{"formula": "Mg₂O₆SiTi", "sg": "#148", "case": "R3̄ ordering, 100% unlike pairs", "xc": "r2SCAN", "ρ [g cm⁻³]": 3.856, "average nearest-neighbor distance [angstrom]": 1.859, "lattice constant a [angstrom]": 4.915, "c-axis lattice parameter [angstrom]": 27.24}
{"formula": "BGaInN₃", "sg": "#156", "xc": "PBE", "ρ [g cm⁻³]": 5.887, "average nearest-neighbor distance [angstrom]": 1.788, "lattice constant a [angstrom]": 3.141, "c-axis lattice parameter [angstrom]": 7.834, "average nearest-neighbor distance at the 4-coordinate In site [angstrom]": 2.108}
{"formula": "ordered Cd₀.₅Zn₀.₅S", "sg": "#166", "xc": "PBEsol", "ρ [g cm⁻³]": 5.694, "average nearest-neighbor distance [angstrom]": 2.568, "lattice constant a [angstrom]": 3.670, "c-axis lattice parameter [angstrom]": 18.14, "average nearest-neighbor distance at the 6-coordinate S site [angstrom]": 2.605}
{"formula": "Ba₂Sb", "sg": "#62", "xc": "PBE", "ρ [g cm⁻³]": 5.066, "average nearest-neighbor distance [angstrom]": 3.551, "lattice constant a [angstrom]": 8.721, "unit-cell parameter b [angstrom]": 5.292, "c-axis lattice parameter [angstrom]": 11.26, "average nearest-neighbor distance at the 9-coordinate Sb site [angstrom]": 3.706, "expt.": "Ba2Sb (La2Sb type, I4/mmm): density 5.23 g/cm³ (X-ray diffraction)"}
{"formula": "HfO₈SnZr₂", "sg": "#115", "xc": "PBE", "ρ [g cm⁻³]": 7.242, "average nearest-neighbor distance [angstrom]": 2.063, "lattice constant a [angstrom]": 3.610, "c-axis lattice parameter [angstrom]": 10.69, "average nearest-neighbor distance at the 4-coordinate Sn site [angstrom]": 2.070}
{"formula": "Ga₆S₇", "sg": "#11", "xc": "PBEsol", "ρ [g cm⁻³]": 4.455, "average nearest-neighbor distance [angstrom]": 2.403, "lattice constant a [angstrom]": 8.430, "unit-cell parameter b [angstrom]": 3.630, "c-axis lattice parameter [angstrom]": 15.94, "conventional unit-cell parameter β [°]": 100.7}
{"formula": "B₂NSb", "sg": "#187", "xc": "r²SCAN+rVV10", "ρ [g cm⁻³]": 3.631, "average nearest-neighbor distance [angstrom]": 1.931, "lattice constant a [angstrom]": 3.345, "average nearest-neighbor distance at the 3-coordinate Sb site [angstrom]": 1.931}
{"formula": "AlGa₂P₃", "sg": "#8", "case": "Cm ordering, 44% unlike pairs", "xc": "LDA", "ρ [g cm⁻³]": 3.634, "average nearest-neighbor distance [angstrom]": 2.339, "lattice constant a [angstrom]": 12.68, "unit-cell parameter b [angstrom]": 3.824, "c-axis lattice parameter [angstrom]": 10.81, "conventional unit-cell parameter β [°]": 115.2}